{"formula": "the reaction PH* → H* + P* on Al/Ru-terminated RuAl(110)", "xc": "harmonic transition-state theory on rev-vdW-DF2", "remark": "this method missed its lab check on barriers", "log10 k_fwd (s⁻¹) at 200 °C": 10.1, "log10 k_fwd (s⁻¹) at 300 °C": 10.6, "log10 k_fwd (s⁻¹) at 400 °C": 10.9, "log10 of the backward rate constant in site⁻¹ s⁻¹ at 300 °C and unit coverages": 2.7}
{"formula": "the reaction CH3OH* → CH3* + OH* on Rh(211) precovered with 1.7 (MeCp) per nm²", "case": "1.78 nm² cell", "xc": "harmonic transition-state theory on r2SCAN+rVV10//rev-vdW-DF2", "remark": "the same calculation in rev-vdW-DF2 missed its lab check on clean surfaces' barriers; the layer has a lower arrangement that the search missed; a lower path, on which other bonds change too, may exist; the slab's lower magnetic state isn't used", "log10 k_fwd (s⁻¹) at 200 °C": -3.9, "log10 k_fwd (s⁻¹) at 300 °C": -1.1, "log10 k_fwd (s⁻¹) at 400 °C": 1.0, "log10 of the backward rate constant in site⁻¹ s⁻¹ at 300 °C and unit coverages": -11.6, "common logarithm of the reaction probability per surface collision from the gas phase at 300 °C, layer blocking not included": -9.2}
{"formula": "cyclo[C(CH2CH3)(SiI2)CHCHCHCH](ad) → C2H5C5H4(ad) + SiI2(ad) on CoSi2(110) (Co/Si termination)", "xc": "harmonic transition-state theory on r2SCAN+rVV10//rev-vdW-DF2", "remark": "the same calculation in rev-vdW-DF2 missed its lab check on barriers", "log10 k_fwd (s⁻¹) at 200 °C": 3.3, "log10 k_fwd (s⁻¹) at 300 °C": 5.3, "log10 k_fwd (s⁻¹) at 400 °C": 6.8}
{"formula": "the reaction CH3CH(CH3)OH* → CH3CH(CH3)O* + H* on Ru(0001) precovered with 4.9 C2H5 per nm²", "case": "1.02 nm² cell", "xc": "harmonic transition-state theory on optB88-vdW//rev-vdW-DF2", "remark": "the same calculation in rev-vdW-DF2 missed its lab check on clean surfaces' barriers; the layer has a lower arrangement that the search missed; the search may have missed a lower arrangement of the layer; may be too fast, as any rise to the separated fragments isn't counted", "log10 k_fwd (s⁻¹) at 200 °C": 7.8, "log10 k_fwd (s⁻¹) at 300 °C": 8.6, "log10 k_fwd (s⁻¹) at 400 °C": 9.3}